Computed values

* gaseous SiMe(NMe2)3, name: tris(dimethylamino)(methyl)silane: G0W0@ωB97X-D3(BJ)//ωB97X-D3(BJ) (remark: not checked against measurements) binding energy of occupied level 11 (counted from the highest, with levels of like energy grouped) 20.1 eV, binding energy of occupied level 12 (counted from the highest, with levels of like energy grouped) 20.8 eV, binding energy of occupied level 13 (counted from the highest, with levels of like energy grouped) 22.2 eV, binding energy of occupied level 14 (counted from the highest, with levels of like energy grouped) 22.8 eV, binding energy of occupied level 15 (counted from the highest, with levels of like energy grouped) 27.3 eV, binding energy of occupied level 16 (counted from the highest, with levels of like energy grouped) 27.8 eV
* gaseous (CF3)2C=CH2, name: hexafluoroisobutene: G0W0@ωB97X-D3(BJ)//ωB97X-D3(BJ) (remark: not checked against measurements) binding energy of occupied level 11 (counted from the highest, with levels of like energy grouped) 20.5 eV, binding energy of occupied level 12 (counted from the highest, with levels of like energy grouped) 20.7 eV, binding energy of occupied level 13 (counted from the highest, with levels of like energy grouped) 20.9 eV, binding energy of occupied level 14 (counted from the highest, with levels of like energy grouped) 21.9 eV, binding energy of occupied level 15 (counted from the highest, with levels of like energy grouped) 24.1 eV, binding energy of occupied level 16 (counted from the highest, with levels of like energy grouped) 24.2 eV
* gaseous PH2(iPr), name: isopropylphosphine: G0W0@ωB97X-D3(BJ)//ωB97X-D3(BJ) (remark: not checked against measurements) binding energy of occupied level 11 (counted from the highest, with levels of like energy grouped) 20.8 eV, binding energy of occupied level 12 (counted from the highest, with levels of like energy grouped) 22.5 eV, binding energy of occupied level 13 (counted from the highest, with levels of like energy grouped) 25.2 eV